Simulation summary

| formula | symmetry | functional | remark | magnetic moment [μB per atom] |
|---|---|---|---|---|
| Pt8In2As | P4/mmm, No. 123 | DFT (r2SCAN) | - | 0.00 |
| Ca4MnO5 | Pmmn | r2SCAN+U | - | 0.00 |
| Mg2MnH6 | I4/mmm | DFT (r2SCAN) | - | 0.11 |
| Mn2SbTe | I-42d, No. 122 | DFT (r2SCAN) | - | 2.25 |
| Cs2TiS4 | Cmcm, No. 63 | r2SCAN+rVV10 | - | 0.00 |
| Ce3Si4 | Immm | DFT (r2SCAN) | the magnetic order is undecided | 0.27 |
| NaHg2F7 | P1, No. 1 | DFT (r2SCAN) | the magnetic order is undecided | 0.08 |
| Cs13Bi3F4 | Im-3m | DFT (r2SCAN) | - | 0.00 |
| CuTa3S6 | Cm, No. 8 | DFT (r2SCAN) | - | 0.00 |
| CdPo | F-43m, No. 216 | r2SCAN+rVV10 | - | 0.00 |
| Fe4Co2IrPt | P4/mmm, No. 123 | DFT (r2SCAN) | - | 2.25 |
| TiCu4Zn | F-43m, No. 216 | DFT (r2SCAN) | - | 0.00 |
| Hf4CuZn2 | Cmmm, No. 65 | DFT (r2SCAN) | - | 0.00 |
| Li2BiFe3O8 | P4_332, No. 212 | r2SCAN+U | - | 0.00 |
| CsTlI4 | Cmcm, No. 63 | DFT (PBE) | - | 0.00 |
| TaNbTe | P4/nmm, No. 129 | DFT (PBE) | - | 0.00 |